Relaxed structures from a DFT study of these cases:
- Fe on Ga's site with added H near the interface of Al2O3 on GaN(0001)
- Fe on Ga's site near the interface of Al2O3 on GaN(0001)

They can include metastable forms and reference structures, such as a clean host or a free molecule. Learned potentials proposed many of the starting structures, and made any amorphous part.

A periodic cell (Al52FeGa74H5N75O79, charge +1, net moment 1 μB), relaxed in r2SCAN:
286
Lattice="11.4785 0 0 -0.4415 11.47 0 -0.3313 -0.3754 23.6772" pbc="T T T"
N 7.852 5.506 0.039
N 0.785 10.095 0.037
N 8.727 2.467 0.101
N 2.516 4.015 0.076
N 10.944 4.798 0.12
N 6.951 8.56 0.149
N 6.524 0.178 0.224
N 0.325 1.698 0.185
N 4.738 6.272 0.17
N 3.894 9.37 0.19
N 1.674 7.071 0.254
N 10.037 7.84 0.29
N 9.143 10.896 0.283
Ga 5.147 1.492 0.664
Ga 2.151 2.204 0.687
Ga 7.343 3.747 0.665
Ga 4.302 4.475 0.746
Ga 2.535 10.634 0.738
Ga 8.283 0.744 0.831
Ga 10.46 3.021 0.752
Ga 1.214 5.251 0.796
Ga 9.565 6.013 0.798
Ga 6.545 6.756 0.768
Ga 3.472 7.579 0.817
Ga 0.333 8.365 0.829
Ga 5.658 9.834 0.821
Ga 10.956 11.346 0.786
Ga 8.673 9.087 0.874
N 5.169 1.452 2.66
N 2.106 2.215 2.661
N 10.484 2.992 2.705
N 7.383 3.741 2.671
N 4.297 4.499 2.712
N 1.218 5.276 2.744
N 6.52 6.794 2.731
N 2.528 10.63 2.711
N 10.938 11.39 2.737
N 8.265 0.709 2.76
N 9.602 6.03 2.753
N 3.426 7.571 2.76
N 0.345 8.342 2.772
N 8.71 9.093 2.799
N 5.636 9.862 2.762
Ga 3.419 0.946 3.331
Ga 0.342 1.728 3.318
Ga 5.63 3.224 3.325
Ga 6.49 0.195 3.354
Ga 8.713 2.497 3.355
Ga 2.54 3.987 3.351
Ga 10.93 4.764 3.377
Ga 7.831 5.508 3.354
Ga 4.754 6.279 3.352
Ga 1.663 7.054 3.392
Ga 10.049 7.814 3.384
Ga 6.944 8.573 3.396
Ga 3.858 9.364 3.366
Ga 0.782 10.125 3.386
Ga 9.146 10.893 3.355
N 6.493 0.188 5.308
N 3.404 0.939 5.304
N 0.335 1.74 5.275
N 8.729 2.479 5.317
N 5.634 3.226 5.292
N 2.532 3.991 5.316
N 10.934 4.767 5.337
N 7.846 5.525 5.312
N 4.753 6.293 5.311
N 10.061 7.825 5.349
N 6.956 8.591 5.343
N 3.849 9.362 5.331
N 9.133 10.89 5.302
N 1.652 7.058 5.355
N 0.752 10.136 5.354
Ga 11.326 -0.022 5.85
Ga 8.256 0.697 5.942
Ga 5.169 1.452 5.941
Ga 7.397 3.746 5.944
Ga 4.309 4.502 5.92
Ga 6.526 6.797 5.944
Ga 5.628 9.874 5.947
Ga 2.09 2.21 5.958
Ga 10.491 2.987 5.966
Ga 1.217 5.265 5.981
Ga 9.605 6.037 5.964
Ga 3.431 7.565 5.95
Ga 0.339 8.344 5.978
Ga 8.733 9.103 5.958
Ga 2.525 10.635 5.956
N 11.208 0.057 7.815
N 8.242 0.691 7.9
N 5.148 1.441 7.894
N 2.087 2.181 7.927
N 10.508 2.964 7.934
N 7.41 3.744 7.897
N 4.312 4.499 7.867
N 9.621 6.04 7.92
N 6.551 6.808 7.891
N 3.445 7.551 7.904
N 8.779 9.098 7.916
N 5.659 9.875 7.899
N 2.568 10.584 7.94
H -0.164 10.67 7.932
N 1.22 5.237 7.957
N 0.397 8.311 7.98
Ga 8.726 2.459 8.537
Ga 5.634 3.227 8.502
Ga 2.579 3.96 8.543
Ga 4.788 6.277 8.49
Ga 6.992 8.601 8.514
Ga 3.931 9.321 8.545
Ga 6.484 0.205 8.558
Ga 3.411 0.932 8.598
Ga 0.346 1.712 8.632
Ga 10.902 4.753 8.585
Ga 7.851 5.527 8.558
Ga 1.718 6.996 8.592
Ga 10.066 7.801 8.608
Ga 9.087 10.894 8.578
Fe 1.119 9.812 8.8
N 5.637 3.239 10.426
N 4.796 6.302 10.411
N 7.007 8.653 10.445
N 6.489 0.238 10.504
N 3.402 0.902 10.546
N 8.743 2.439 10.475
N 2.61 3.95 10.503
N 7.826 5.522 10.519
N 3.878 9.351 10.484
N 9.222 10.876 10.51
N 0.351 1.617 10.613
N 10.883 4.73 10.558
N 1.717 6.997 10.573
N 10.087 7.743 10.552
N 0.837 9.966 10.619
Ga 7.396 3.709 11.05
Ga 1.234 5.183 11.019
Ga 10.474 2.916 11.149
Ga 4.386 4.541 11.073
Ga 6.524 6.855 11.078
Ga 3.51 7.562 11.099
Ga 8.785 9.099 11.102
Ga 5.659 9.909 11.073
Ga 8.28 0.664 11.183
Ga 5.155 1.514 11.176
Ga 2.13 2.194 11.215
Ga 2.597 10.593 11.25
Ga 9.54 6.003 11.288
Ga 0.353 8.171 11.307
Ga -0.512 11.262 11.285
H 8.326 0.58 12.713
O 1.109 5.01 12.847
O 6.596 7.384 12.834
O 4.783 1.938 12.941
O 7.317 3.353 12.868
O 4.783 4.774 12.91
O 3.892 7.501 12.895
O 9.088 8.956 12.924
O 5.341 9.992 12.881
O 1.831 2.431 13.043
O 10.393 2.991 13.077
O 9.043 6.124 13.137
O -0.228 10.692 13.067
O 2.572 10.822 13.106
O 0.236 7.827 13.186
Al 5.604 3.304 13.747
Al 8.152 7.668 13.675
Al 0.505 3.574 13.801
Al 5.307 8.376 13.818
Al 8.722 2.9 13.89
Al 4.041 6.056 13.924
Al 0.85 6.352 13.963
Al 4.181 10.888 13.956
Al 10.574 9.194 14.089
Al 1.136 11.14 14.315
Al 2.848 2.394 14.525
O 8.649 1.325 14.744
O -0.286 5.211 14.833
O 2.444 6.183 14.764
Al 9.345 5.73 14.924
O 6.971 8.621 14.853
O 5.535 0.479 15.014
O 4.12 3.597 14.99
O 4.266 9.417 14.981
O 5.094 6.853 15.063
O 9.651 7.625 15.1
O 3.042 0.736 15.216
O 0.409 0.781 15.164
O 6.654 2.978 15.223
O 8.974 4.013 15.185
O 0.704 9.622 15.227
O 9.44 10.248 15.211
Al 10.138 0.505 15.374
O 1.367 3.135 15.356
Al 7.025 1.177 15.597
O 7.535 5.945 15.649
Al 7.959 9.644 15.946
Al 6.507 7.319 16.134
Al 7.457 4.224 16.289
Al 4.499 0.846 16.507
Al 2.43 6.502 16.508
Al 0.626 1.98 16.636
Al -0.151 5.078 16.642
O 7.255 11.099 16.562
Al 4.336 3.967 16.723
Al 4.076 9.165 16.672
O 10.324 1.459 16.835
O 2.594 8.225 16.84
O 0.742 6.533 16.86
Al 0.972 9.086 16.887
O 9.733 5.828 16.956
Al 9.618 7.612 17.028
O 7.968 8.273 17.082
O 6.147 1.448 17.209
O 3.808 2.372 17.275
O 5.915 4.531 17.361
O 3.217 5.214 17.413
O 5.33 8.056 17.353
O 10.759 8.911 17.431
O 0.008 3.568 17.509
O 3.977 10.761 17.464
O 8.498 3.827 17.773
Al 9.549 2.463 18.029
Al 7.14 0.372 18.084
O 1.51 1.393 18.111
O 1.548 9.854 18.468
Al 9.052 5.366 18.698
O 8.488 1.193 18.76
Al 3.289 2.324 18.965
O 9.689 7.226 18.997
Al 5.065 7.682 19.068
Al 10.264 9.317 19.113
Al 1.527 -0.02 19.201
Al 5.882 4.644 19.192
O 5.9 10.801 19.256
O -0.637 11.031 19.304
Al 0.303 3.478 19.387
O 2.127 3.68 19.355
O 10.7 4.968 19.447
Al 2.919 5.325 19.375
O 4.638 6.016 19.418
O 1.661 6.648 19.446
O 3.739 8.818 19.424
O 8.674 10.128 19.356
Al 4.087 10.659 19.366
O 10.558 2.205 19.499
O 3.388 0.608 19.602
Al 1.934 8.451 19.65
Al 9.857 0.509 19.682
O 4.797 3.278 19.664
O 7.523 5.215 19.702
Al -0.206 6.675 19.819
O 6.492 8.099 19.941
Al 7.106 9.692 19.868
O 0.103 8.51 20.078
O 1.572 -0.278 21.135
O 6.718 2.09 21.338
O 0.524 3.63 21.312
O 3.032 5.147 21.302
O 3.969 10.626 21.328
O 9.315 0.637 21.413
Al 5.227 2.946 21.546
O 5.794 4.778 21.533
O 2.028 8.651 21.472
O 3.395 2.293 21.552
O 8.951 3.865 21.576
Al 7.591 5.138 21.644
O 10.776 6.326 21.558
O 7.231 9.764 21.639
Al 3.155 0.463 21.671
O 8.012 6.926 21.727
O 4.819 7.647 21.744
O 10.018 9.27 21.743
Al 0.465 9.596 21.762
Al 8.335 2.141 21.888
Al 2.224 3.651 21.86
Al 10.596 4.527 21.913
Al 6.621 8.074 21.886
Al 4.466 5.902 21.983
Al 3.653 9.007 22.011
Al 9.62 7.533 22.14
Al 8.755 10.485 22.139
H -0.027 1.3 22.841
H 6.222 -0.229 22.88
H 1.341 6.724 22.911
N 3.081 0.517 23.648
N 5.249 2.872 23.648

A periodic cell (Al52FeGa74H5N75O79, charge +2), relaxed in r2SCAN:
286
Lattice="11.4785 0 0 -0.4415 11.47 0 -0.3313 -0.3754 23.6772" pbc="T T T"
N 7.851 5.507 0.043
N 0.787 10.098 0.043
N 8.728 2.47 0.105
N 2.518 4.017 0.079
N 10.945 4.8 0.125
N 6.524 0.181 0.231
N 0.328 1.702 0.189
N 4.739 6.273 0.175
N 6.951 8.562 0.155
N 3.895 9.372 0.193
N 1.676 7.074 0.261
N 10.038 7.843 0.297
N 9.144 10.901 0.285
Ga 5.147 1.495 0.666
Ga 2.153 2.206 0.689
Ga 7.343 3.748 0.665
Ga 4.304 4.476 0.746
Ga 2.538 10.638 0.735
Ga 8.284 0.746 0.833
Ga 10.461 3.024 0.754
Ga 1.216 5.252 0.793
Ga 9.564 6.014 0.795
Ga 6.547 6.758 0.767
Ga 3.475 7.582 0.816
Ga 0.333 8.369 0.828
Ga 5.659 9.837 0.821
Ga 10.956 11.352 0.782
Ga 8.672 9.094 0.872
N 5.166 1.453 2.669
N 2.105 2.218 2.671
N 10.484 2.997 2.71
N 7.381 3.742 2.676
N 4.296 4.501 2.718
N 1.218 5.279 2.748
N 6.52 6.798 2.735
N 2.529 10.635 2.716
N 10.935 11.397 2.736
N 8.265 0.712 2.765
N 9.6 6.03 2.755
N 3.429 7.576 2.767
N 0.343 8.347 2.78
N 8.707 9.101 2.802
N 5.633 9.866 2.768
Ga 3.417 0.949 3.334
Ga 0.339 1.732 3.323
Ga 5.628 3.225 3.325
Ga 4.757 6.28 3.349
Ga 6.49 0.2 3.355
Ga 8.712 2.501 3.354
Ga 2.54 3.991 3.351
Ga 10.93 4.767 3.374
Ga 7.828 5.508 3.351
Ga 1.667 7.055 3.377
Ga 10.039 7.815 3.363
Ga 6.941 8.577 3.393
Ga 3.857 9.37 3.366
Ga 0.779 10.14 3.369
Ga 9.148 10.901 3.358
N 6.492 0.192 5.313
N 3.395 0.935 5.324
N 0.33 1.743 5.282
N 8.727 2.485 5.321
N 5.627 3.225 5.298
N 2.527 4.002 5.325
N 10.934 4.778 5.34
N 7.843 5.526 5.315
N 4.754 6.295 5.313
N 10.047 7.826 5.344
N 6.952 8.596 5.347
N 3.844 9.37 5.346
N 0.749 10.146 5.348
N 9.138 10.896 5.31
N 1.655 7.067 5.359
Ga 11.327 -0.018 5.885
Ga 8.257 0.703 5.943
Ga 5.165 1.451 5.944
Ga 7.391 3.746 5.943
Ga 4.308 4.504 5.918
Ga 6.527 6.801 5.941
Ga 3.44 7.567 5.944
Ga 0.327 8.353 5.873
Ga 8.725 9.114 5.948
Ga 5.628 9.882 5.947
Ga 2.08 2.22 5.957
Ga 10.487 2.996 5.962
Ga 1.213 5.275 5.979
Ga 9.599 6.036 5.957
Ga 2.511 10.632 5.951
N 11.213 0.104 7.825
N 8.244 0.694 7.904
N 5.125 1.421 7.9
N 2.074 2.205 7.93
N 10.495 3.011 7.932
N 7.397 3.741 7.9
N 4.312 4.501 7.869
N 9.614 6.049 7.92
N 6.562 6.815 7.893
N 3.474 7.549 7.901
N 8.777 9.109 7.911
N 5.653 9.883 7.903
N 1.214 5.292 7.968
N 0.34 8.407 7.953
N 2.492 10.535 7.994
H -0.027 10.864 8.111
Ga 8.725 2.466 8.536
Ga 5.623 3.216 8.504
Ga 2.582 3.975 8.547
Ga 4.814 6.268 8.494
Ga 6.986 8.609 8.52
Ga 6.488 0.209 8.566
Ga 3.379 0.943 8.605
Ga 0.318 1.756 8.623
Ga 10.897 4.778 8.6
Ga 7.842 5.518 8.562
Ga 9.985 7.787 8.632
Ga 3.944 9.313 8.567
Ga 9.116 10.908 8.567
Ga 1.81 6.983 8.656
Fe 1.177 9.583 8.802
N 5.638 3.234 10.426
N 4.806 6.299 10.415
N 7.021 8.653 10.449
N 6.499 0.24 10.512
N 3.404 0.899 10.541
N 8.751 2.44 10.474
N 2.616 3.95 10.504
N 7.832 5.52 10.522
N 3.915 9.34 10.495
N 0.877 9.942 10.503
N 9.238 10.869 10.501
N 0.355 1.625 10.606
N 10.889 4.736 10.569
N 1.733 6.989 10.606
N 10.094 7.742 10.555
Ga 1.24 5.167 11.046
Ga 7.398 3.704 11.051
Ga 4.395 4.538 11.084
Ga 6.533 6.854 11.089
Ga 3.538 7.561 11.127
Ga 8.789 9.106 11.117
Ga 5.685 9.912 11.099
Ga 8.292 0.669 11.185
Ga 5.162 1.513 11.183
Ga 2.132 2.193 11.215
Ga 10.474 2.919 11.161
Ga 2.647 10.59 11.238
Ga 9.54 5.992 11.309
Ga 0.349 8.139 11.33
Ga -0.513 11.282 11.259
H 8.359 0.557 12.711
O 6.601 7.391 12.838
O 4.764 1.942 12.943
O 7.319 3.336 12.863
O 4.801 4.776 12.913
O 1.123 4.995 12.863
O 3.903 7.503 12.914
O 9.099 8.939 12.926
O 5.34 10.005 12.896
O 1.836 2.416 13.034
O -0.185 10.646 12.998
O 10.398 2.988 13.081
O 9.049 6.117 13.145
O 2.573 10.794 13.079
O 0.246 7.802 13.186
Al 8.153 7.66 13.69
Al 5.612 3.299 13.756
Al 0.516 3.556 13.814
Al 5.314 8.39 13.837
Al 8.723 2.899 13.898
Al 4.063 6.054 13.936
Al 0.867 6.334 13.987
Al 4.167 10.905 13.978
Al 10.577 9.169 14.102
Al 1.145 11.118 14.297
Al 2.878 2.371 14.501
O 8.66 1.321 14.738
O -0.271 5.192 14.844
O 2.465 6.172 14.769
Al 9.358 5.726 14.939
O 6.98 8.626 14.856
O 5.557 0.487 15.015
O 4.135 3.588 14.985
O 4.269 9.427 14.992
O 0.418 0.762 15.133
O 5.107 6.86 15.072
O 9.664 7.625 15.099
O 3.077 0.696 15.172
O 6.671 2.977 15.22
O 8.98 4.013 15.187
O 0.7 9.601 15.208
O 9.449 10.249 15.193
O 1.399 3.105 15.348
Al 10.148 0.505 15.371
Al 7.045 1.177 15.603
O 7.546 5.951 15.648
Al 7.972 9.648 15.946
Al 6.518 7.324 16.147
Al 7.463 4.227 16.292
Al 4.528 0.843 16.514
Al 2.448 6.506 16.511
Al 0.646 1.98 16.631
O 7.277 11.104 16.566
Al 4.339 3.962 16.721
Al -0.135 5.093 16.656
Al 4.088 9.171 16.685
O 10.346 1.473 16.82
O 0.748 6.568 16.825
O 2.61 8.227 16.837
Al 0.974 9.062 16.879
O 9.743 5.829 16.953
Al 9.623 7.613 17.041
O 7.976 8.276 17.081
O 6.166 1.45 17.214
O 3.816 2.361 17.264
O 5.919 4.531 17.355
O 3.216 5.206 17.412
O 5.34 8.06 17.361
O 10.757 8.92 17.426
O 0.042 3.577 17.504
O 3.992 10.766 17.472
O 8.51 3.828 17.771
Al 9.562 2.463 18.024
Al 7.156 0.372 18.091
O 1.53 1.383 18.097
O 1.549 9.845 18.459
Al 9.057 5.364 18.702
O 8.508 1.195 18.756
Al 3.292 2.318 18.956
O 9.693 7.222 18.992
Al 5.07 7.683 19.076
Al 10.276 9.329 19.11
Al 1.54 -0.026 19.193
Al 5.885 4.643 19.188
O 5.913 10.803 19.262
O -0.626 11.039 19.3
Al 0.313 3.485 19.388
O 2.136 3.674 19.36
O 10.709 4.972 19.44
Al 2.923 5.323 19.379
O 4.641 6.015 19.416
O 1.662 6.647 19.436
O 3.744 8.822 19.428
O 8.684 10.131 19.365
Al 4.1 10.662 19.377
O 10.574 2.21 19.491
O 3.394 0.607 19.605
Al 1.938 8.451 19.649
Al 9.871 0.517 19.688
O 4.8 3.276 19.658
O 7.526 5.214 19.701
Al -0.204 6.678 19.823
O 6.498 8.099 19.946
Al 7.116 9.691 19.874
O 0.104 8.512 20.078
O 1.578 -0.281 21.134
O 6.721 2.09 21.341
O 0.527 3.635 21.314
O 3.033 5.149 21.304
O 3.976 10.627 21.335
O 9.324 0.644 21.416
Al 5.229 2.946 21.542
O 5.795 4.776 21.535
O 2.031 8.647 21.473
O 3.401 2.294 21.558
O 8.954 3.867 21.578
Al 7.592 5.139 21.642
O 10.776 6.327 21.56
O 7.238 9.765 21.644
Al 3.159 0.465 21.671
O 8.015 6.926 21.733
O 4.822 7.647 21.748
O 10.025 9.272 21.751
Al 0.47 9.596 21.762
Al 8.337 2.143 21.891
Al 2.228 3.651 21.86
Al 10.599 4.529 21.917
Al 6.624 8.075 21.888
Al 4.469 5.902 21.985
Al 3.656 9.007 22.01
Al 9.622 7.536 22.143
Al 8.76 10.488 22.139
H -0.024 1.308 22.844
H 6.222 -0.226 22.887
H 1.344 6.728 22.918
N 3.082 0.52 23.653
N 5.251 2.873 23.655

A periodic cell (Al52FeGa74H5N75O79, charge +2), relaxed in r2SCAN:
286
Lattice="11.4785 0 0 -0.4415 11.47 0 -0.3313 -0.3754 23.6772" pbc="T T T"
N 7.863 5.503 0.042
N 8.741 2.465 0.112
N 2.527 4.017 0.07
N 10.951 4.793 0.126
N 6.974 8.554 0.149
N 0.799 10.094 0.055
N 6.55 0.18 0.214
N 0.332 1.699 0.176
N 4.757 6.263 0.159
N 1.683 7.061 0.236
N 3.908 9.37 0.201
N 10.043 7.834 0.292
N 9.152 10.894 0.282
Ga 5.177 1.496 0.638
Ga 2.151 2.213 0.667
Ga 7.358 3.746 0.664
Ga 4.315 4.469 0.736
Ga 2.55 10.633 0.733
Ga 8.305 0.741 0.843
Ga 10.472 3.019 0.761
Ga 1.222 5.245 0.789
Ga 9.574 6.008 0.799
Ga 6.559 6.752 0.762
Ga 3.482 7.559 0.782
Ga 0.34 8.348 0.806
Ga 5.692 9.837 0.791
Ga 10.958 11.353 0.769
Ga 8.691 9.089 0.88
N 5.216 1.458 2.639
N 2.097 2.229 2.651
N 10.505 2.979 2.724
N 7.405 3.738 2.677
N 4.31 4.487 2.711
N 1.226 5.273 2.743
N 6.535 6.792 2.732
N 3.437 7.538 2.729
N 5.685 9.864 2.736
N 10.941 11.396 2.724
N 8.294 0.7 2.78
N 9.615 6.021 2.76
N 0.352 8.317 2.752
N 8.738 9.097 2.815
N 2.555 10.629 2.78
Ga 3.458 1.022 3.244
Ga 0.352 1.71 3.349
Ga 5.656 3.23 3.324
Ga 4.773 6.262 3.345
Ga 3.939 9.301 3.267
Ga 0.735 10.1 3.308
Ga 6.518 0.194 3.354
Ga 8.73 2.494 3.366
Ga 2.548 3.996 3.35
Ga 10.942 4.755 3.383
Ga 7.845 5.504 3.358
Ga 1.675 7.044 3.381
Ga 10.059 7.799 3.389
Ga 6.974 8.566 3.397
Ga 9.175 10.893 3.395
N 3.443 0.993 5.249
N 6.522 0.184 5.314
N 0.353 1.688 5.327
N 8.743 2.472 5.331
N 5.648 3.228 5.295
N 2.537 3.991 5.32
N 10.944 4.749 5.346
N 7.854 5.524 5.317
N 4.76 6.291 5.307
N 1.663 7.055 5.347
N 6.973 8.592 5.348
N 3.915 9.319 5.262
N 0.784 10.11 5.304
Ga 2.597 10.637 5.299
N 10.081 7.819 5.361
N 9.203 10.884 5.363
Ga 5.205 1.456 5.947
Ga 4.317 4.501 5.923
Ga 6.531 6.796 5.949
Ga 3.435 7.553 5.944
Ga -0.073 -0.081 5.981
Ga 8.294 0.688 5.962
Ga 2.099 2.218 5.972
Ga 10.506 2.965 5.981
Ga 7.411 3.744 5.953
Ga 1.219 5.265 5.987
Ga 9.613 6.025 5.968
Ga 0.36 8.335 5.977
Ga 8.745 9.092 5.979
Ga 5.653 9.877 5.955
H 2.161 10.65 7.201
N 8.288 0.663 7.919
N 5.144 1.435 7.895
N 2.084 2.206 7.935
N 10.519 2.932 7.947
N 7.408 3.735 7.906
N 4.303 4.511 7.868
N 9.608 6.027 7.922
N 6.529 6.815 7.895
N 3.412 7.579 7.893
N 8.738 9.089 7.931
N 5.588 9.889 7.902
N 1.2 5.288 7.962
N 0.345 8.41 7.996
N -0.474 11.303 8.003
N 2.378 10.603 8.195
Ga 5.625 3.236 8.512
Ga 4.764 6.294 8.496
Ga 6.947 8.613 8.527
Ga 6.495 0.203 8.571
Ga 8.728 2.45 8.557
Ga 2.562 4 8.551
Ga 10.894 4.746 8.596
Ga 7.83 5.528 8.568
Ga 1.686 7.063 8.608
Ga 10.016 7.788 8.617
Ga 3.862 9.324 8.578
Ga 9.153 10.862 8.607
Ga 3.409 1 8.652
Ga 0.354 1.679 8.665
Fe 0.669 10.055 8.698
N 5.617 3.254 10.433
N 4.761 6.327 10.413
N 6.467 0.255 10.509
N 8.728 2.452 10.488
N 2.587 3.981 10.504
N 7.796 5.537 10.524
N 6.964 8.674 10.451
N 3.838 9.374 10.494
N 0.76 10.021 10.524
N 9.189 10.887 10.538
N 3.389 0.942 10.571
N 0.333 1.638 10.638
N 10.862 4.747 10.562
N 1.682 7.037 10.57
N 10.04 7.752 10.552
Ga 1.21 5.215 11.023
Ga 7.378 3.722 11.06
Ga 4.367 4.562 11.082
Ga 6.492 6.872 11.087
Ga 3.478 7.586 11.118
Ga 8.742 9.11 11.121
Ga 5.62 9.931 11.092
Ga 8.254 0.678 11.199
Ga 5.143 1.532 11.201
Ga 2.111 2.228 11.232
Ga 10.457 2.937 11.167
Ga 2.537 10.62 11.212
Ga -0.119 -0.174 11.321
Ga 9.511 6.012 11.3
Ga 0.298 8.203 11.282
H 8.291 0.596 12.728
O 1.101 5.033 12.845
O 6.571 7.404 12.839
O 7.308 3.364 12.874
O 4.779 4.791 12.912
O 3.871 7.516 12.904
O 9.065 8.958 12.933
O 5.305 10.021 12.891
O 4.765 1.952 12.964
O 1.827 2.459 13.049
O 10.389 3.009 13.088
O 9.024 6.132 13.143
O -0.237 10.681 13.063
O 2.532 10.82 13.073
O 0.218 7.843 13.163
Al 8.125 7.671 13.685
Al 5.602 3.32 13.761
Al 0.506 3.597 13.815
Al 5.281 8.408 13.829
Al 8.716 2.913 13.903
Al 4.034 6.07 13.931
Al 0.845 6.377 13.96
Al 4.132 10.93 13.969
Al 10.556 9.185 14.099
Al 1.127 11.125 14.311
Al 2.861 2.394 14.517
O 8.659 1.336 14.751
O -0.281 5.225 14.838
O 2.435 6.194 14.767
Al 9.344 5.743 14.93
O 6.957 8.638 14.861
O 5.552 0.483 15.019
O 4.123 3.611 14.991
O 4.232 9.443 14.984
O 5.08 6.875 15.071
O 9.652 7.634 15.103
O 3.076 0.714 15.176
O 0.421 0.774 15.172
O 6.661 2.988 15.227
O 8.975 4.028 15.191
O 0.698 9.606 15.223
O 9.438 10.255 15.213
Al 10.145 0.511 15.383
O 1.379 3.131 15.359
Al 7.037 1.184 15.603
O 7.53 5.96 15.646
Al 7.956 9.655 15.95
Al 6.499 7.332 16.139
Al 7.459 4.237 16.294
Al 4.523 0.848 16.51
Al 2.43 6.509 16.513
Al 0.633 1.991 16.641
Al -0.149 5.096 16.649
O 7.267 11.113 16.573
Al 4.337 3.974 16.725
Al 4.072 9.177 16.675
O 10.335 1.474 16.839
O 0.739 6.557 16.866
O 2.599 8.228 16.852
Al 0.969 9.074 16.888
O 9.731 5.838 16.96
Al 9.614 7.623 17.037
O 7.965 8.283 17.086
O 6.156 1.459 17.217
O 3.809 2.37 17.262
O 5.915 4.541 17.362
O 3.214 5.217 17.419
O 5.328 8.071 17.358
O 10.755 8.922 17.435
O 0.027 3.584 17.512
O 3.983 10.771 17.473
O 8.502 3.833 17.775
Al 9.548 2.468 18.035
Al 7.146 0.382 18.094
O 1.527 1.402 18.116
O 1.55 9.854 18.47
Al 9.056 5.371 18.701
O 8.496 1.198 18.772
Al 3.278 2.318 18.948
O 9.694 7.231 19.005
Al 5.068 7.687 19.07
Al 10.274 9.326 19.116
Al 1.535 -0.02 19.202
Al 5.885 4.644 19.192
O 5.908 10.805 19.263
O -0.627 11.039 19.308
Al 0.308 3.486 19.388
O 2.134 3.68 19.369
Al 2.922 5.329 19.375
O 4.642 6.02 19.428
O 3.745 8.825 19.442
O 8.686 10.133 19.377
Al 4.096 10.664 19.371
O 10.566 2.212 19.5
O 10.701 4.972 19.455
O 1.664 6.651 19.451
O 3.391 0.61 19.611
Al 9.867 0.517 19.689
O 4.799 3.274 19.66
O 7.528 5.216 19.704
Al 1.94 8.454 19.652
Al -0.201 6.679 19.823
O 6.497 8.099 19.943
Al 7.113 9.693 19.868
O 0.108 8.517 20.086
O 1.578 -0.278 21.146
O 6.727 2.081 21.346
O 0.529 3.629 21.317
O 3.037 5.151 21.303
O 3.979 10.632 21.34
O 9.33 0.641 21.422
Al 5.236 2.942 21.532
O 5.805 4.77 21.528
O 2.035 8.65 21.482
O 3.407 2.29 21.568
O 8.957 3.862 21.582
Al 7.6 5.134 21.636
O 10.786 6.327 21.565
O 7.238 9.762 21.641
Al 3.163 0.465 21.667
O 8.021 6.921 21.726
Al 2.233 3.651 21.848
O 4.83 7.65 21.756
O 10.032 9.27 21.762
Al 0.474 9.595 21.762
Al 8.344 2.138 21.893
Al 10.602 4.526 21.912
Al 6.634 8.071 21.88
Al 4.481 5.9 21.967
Al 3.663 9.009 22.006
Al 9.625 7.531 22.139
Al 8.762 10.483 22.135
H -0.032 1.309 22.832
H 6.265 -0.22 22.87
H 1.343 6.704 22.892
N 5.267 2.875 23.646
N 3.093 0.517 23.667
